compound  space group  system  functional  remark  highest zone-center phonon [cm⁻¹]
rhombohedral CsIO3  No. 160  under biaxial strain of -2.4% in the (0001) plane  PBEsol+D3(BJ)  without LO-TO splitting  707
Zr2IrCo  P4/mmm  -  PBEsol  without LO-TO splitting  223